Calculated properties

Calculations on Hf4Co3Au intermetallic in Pm with r2SCAN yield a mean distance d_avg of the 9 nearest atoms from the Co site of 2.697 Å.